| formula | space group | case | functional | remark | result | measured |
|---|---|---|---|---|---|---|
| indium sulfide In2S3 | R-3m, No. 166 | (0001) face | r²SCAN+rVV10 | - | IP 7.11 eV | - |
| Ir3Cu | R-3m | - | r²SCAN, from the Fermi surface | - | directionally averaged Drude plasma energy 7.61 eV | - |
| Tl6SnBr8 | Fm-3m | - | hybrid DFT (HSE06) | - | calculated band-gap energy 2.85 eV | - |
| calcium niobium oxide CaNb2O6 | C2/m, No. 12 | - | DFT (r2SCAN) | - | theoretical density 4.31 g cm⁻³; energy relative to competing phases 16 meV per atom; crystal binding energy relative to isolated atoms 6.67 eV/atom | CaNb2O6 (Pbcn): density = 4.72 g/cm³ |
| lithium lanthanum selenide LiLa2Se3 | P-3m1, No. 164 | - | r²SCAN+rVV10 | - | {0001} Wulff area fraction 28.3 % | - |
| titanium molybdenum nitride Ti7MoN8 | Fm-3m, No. 225 | - | DFT (PBEsol) | - | incompressibility 311 GPa | - |
| Bi3Se2Br(151) surface | Cmmm, No. 65 | - | r²SCAN+rVV10 | perhaps lowered by a distortion | surface formation energy 0.19 J m-2 | - |
| lead antimonide Pb4Sb3 | R-3m, No. 166 | (0001) face | r²SCAN+rVV10 | - | surface formation energy 0.35 J m-2 | - |